| Formula | System | Method | Remark | Result |
|---|---|---|---|---|
| H at the Σ5 (001) twist grain boundary in fcc Cu | interstitial, 1.56 solute atoms per nm² | PBEsol + Landauer transport | the same calculation in r2SCAN missed its lab check on pure metals' clean boundaries; may not be converged | added area-specific resistance vs. the undoped boundary 0.030 fΩ m²; area-normalized resistance 0.190 fΩ m²; mean electron reflection probability 17.4 %; Landauer conductance per unit cross-sectional area 0.9166 ×10¹⁵ S/m² |
| interstitial H at the Σ3 (111)[1$\bar{1}$0] symmetric tilt grain boundary in CsCl-type NiAl | 1.76 solute atoms/nm² | r2SCAN + Landauer transport | this method missed its lab check on pure metals' clean boundaries; may not be converged | added area-specific resistance vs. the undoped boundary 0.006 fΩ m²; area-normalized resistance 0.705 fΩ m²; mean electron reflection probability 43.2 %; Landauer conductance per unit cross-sectional area 0.6132 ×10¹⁵ S/m² |
| Cl at the Σ17 (530)[001] symmetric tilt grain boundary in bcc Mo | substituting for Mo, 3.46 solute atoms per nm² | LAK + Landauer transport | the same calculation in r2SCAN missed its lab check on pure metals' clean boundaries; the solute changed the boundary's structure; may not be converged | added area-specific resistance vs. the undoped boundary 0.452 fΩ m²; area-normalized resistance 1.39 fΩ m²; mean electron reflection probability 61.6 %; Landauer conductance per unit cross-sectional area 0.4438 ×10¹⁵ S/m² |
| RuAl (CsCl-type) Σ9[1$\bar{1}$0](221) STGB with Cu on Al sites | 3.75 solute atoms/nm² | LAK + Landauer transport | the same calculation in r2SCAN missed its lab check on pure metals' clean boundaries; may not be converged | added area-specific resistance vs. the undoped boundary 0.367 fΩ m²; area-normalized resistance 1.27 fΩ m²; mean electron reflection probability 63.6 %; Landauer conductance per unit cross-sectional area 0.5017 ×10¹⁵ S/m² |
| B at the (11$\bar{2}$2)[1$\bar{1}$00] symmetric tilt grain boundary in hcp Ru | interstitial occupancy, solute areal density of 4.23×10¹⁴ cm⁻² | LAK + Landauer transport | the same calculation in r2SCAN missed its lab check on pure metals' clean boundaries; may not be converged | added area-specific resistance vs. the undoped boundary 0.013 fΩ m²; area-normalized resistance 0.407 fΩ m²; mean electron reflection probability 40.6 %; Landauer conductance per unit cross-sectional area 0.9988 ×10¹⁵ S/m² |
| interstitial C at an asymmetric Σ75 (3 $\bar{4}$ 0)/(2 $\bar{1}$1 10) GB in fcc Rh, 52.2° | site ranked 45 of 141 by stability with a machine-learned interatomic potential (1 = most stable), 0.92 solute atoms/nm² | PBEsol + Landauer transport | the same calculation in r2SCAN missed its lab check on pure metals' clean boundaries | added area-specific resistance vs. the undoped boundary 0.018 fΩ m²; area-normalized resistance 0.441 fΩ m²; electron reflection coefficient R (mean), (3 $\bar{4}$ 0) side incidence 50.8 %; electron reflection coefficient R (mean), (2 $\bar{1}$1 10) side incidence 50.2 %; Landauer conductance per unit cross-sectional area 1.145 ×10¹⁵ S/m² |
| asymmetric Σ17 61.9° (1 $\bar{5}$ 5)/($\bar{7}$ $\bar{1}$ 1) GB in fluorite-type CoSi$_2$ with interstitial C | site ranked 97 of 107 by stability with a machine-learned interatomic potential (1 = most stable), 0.99 solute atoms/nm² | LAK + Landauer transport | the same calculation in r2SCAN missed its lab check on pure metals' clean boundaries; may not be converged | added area-specific resistance vs. the undoped boundary 0.23 fΩ m²; area-normalized resistance 3.32 fΩ m²; electron reflection coefficient R (mean), (1 $\bar{5}$ 5) side incidence 72.6 %; electron reflection coefficient R (mean), ($\bar{7}$ $\bar{1}$ 1) side incidence 72.2 %; Landauer conductance per unit cross-sectional area 0.2182 ×10¹⁵ S/m² |
| Sn replacing Ti at the (011) twin boundary of C54-type TiSi$_2$ | areal solute density 3.53 atoms/nm², lattice parameters ordered a < b < c | r2SCAN + Landauer transport | this method missed its lab check on pure metals' clean boundaries; may not be converged | added area-specific resistance vs. the undoped boundary 1.29 fΩ m²; area-normalized resistance 2.12 fΩ m²; mean electron reflection probability 56.5 %; Landauer conductance per unit cross-sectional area 0.2661 ×10¹⁵ S/m² |
| phosphorus at the (001) twist boundary (Σ5) of fcc iridium | on Ir sites, solute coverage 1.35 atoms/nm² | PBEsol + Landauer transport | the same calculation in r2SCAN missed its lab check on pure metals' clean boundaries; may not be converged | added area-specific resistance vs. the undoped boundary 0.069 fΩ m²; area-normalized resistance 0.670 fΩ m²; mean electron reflection probability 57.8 %; Landauer conductance per unit cross-sectional area 0.8625 ×10¹⁵ S/m² |